DFT results

According to PBEsol on r2SCAN geometries, Zr impurity in orthorhombic molybdenum nitride (MoN) (Pnma) (rich limits set by the pure elements or spontaneous vacancies, ignoring other compounds) (remark: the same calculation in r2SCAN missed its lab check; the perfect host can distort, which makes this less sure; this route is in doubt) has an activation energy for Mo-vacancy-mediated diffusion at equilibrium under Mo-rich conditions, referenced to the most stable site of 4.09 eV and a Q (V_Mo mechanism, equilibrium, N-rich, from the most stable site) of 3.02 eV. At the r2SCAN ΔSCF on HSE06 geometries level, an added P atom (bonded to 3 Si at 2.24 to 2.26 Å; 0.9 Å into the Si from the interface) at a Si dangling bond (backed by three Si, a centre of the Pb family) with P in place of the Si (charge 0; 0.9 Å into the Si from the interface) in a stack of Si(001)–Si4O5N2 interface (remark: atoms' shifts narrowly missed their lab check; one small model of the interface) shows a Si-VBM-referenced P 2p3/2 binding energy Eb with single-line calibration to experiment of 128.44 eV. At the DD-r2SCAN level, manganese on the aluminum site in rhombohedral LaAlO3 (R-3c) (net spin 3 μB at charge +1 and 4 μB at charge 0) (remark: the carrier changes its orbital on the way; such barriers missed their lab check, and real ones can be far lower) shows an Eb (Marcus), electron capture, q = +1 of 0.66 eV, a classical hole trapping barrier from configuration-coordinate potential energy curves, defect charge 0 before capture of 0.53 eV and a hole capture barrier from Marcus theory (initial charge state 0) of 0.37 eV. According to r2SCAN+rVV10, the reaction O-H* + SiH3(NiPr2) → O-SiH3* + HNiPr2 (first ligand exchange) on dried amorphous SiO2, with strained, exposed Si and 1.4 free OH per nm² (1.45 nm² cell) (remark: one patch of a glass that a learned potential made; charges from the smooth valence density) has a Bader atomic charge on the reacting O centre at the saddle point of -1.54 e, a Bader atomic charge on the reacting H centre at the saddle point of 0.55 e, a Bader atomic charge on the reacting Si centre at the saddle point of 2.70 e and a Bader atomic charge on the reacting N centre at the saddle point of -1.40 e.